DFT results

compound, system, theory, remark, result
a (111) superlattice of perovskite BaTiO3 and BaZrO3, "1 and 1 cation planes in turn, stress-free, space group Fm-3m", r²SCAN+rVV10, not checked against measurements, mean bond length of Ba 2.889 Å; shortest bond of Ba 2.889 Å; effective coordination number of Ba 12.0; largest displacement of Ba from its ideal site 0.00 Å; mean bond length of Zr 2.103 Å; shortest bond of Zr 2.103 Å
"(La, Al) co-substituted perovskite BaTiO₃ (4 La on Ba sites and 4 Al on Ti sites per 8 formula units)", "one quasi-random cell, stress-free, space group Cc", r²SCAN+rVV10, not checked against measurements, mean bond length of Ba 2.795 Å; shortest bond of Ba 2.722 Å; effective coordination number of Ba 11.9; largest displacement of Ba from its ideal site 0.05 Å; mean bond length of La 2.692 Å; shortest bond of La 2.567 Å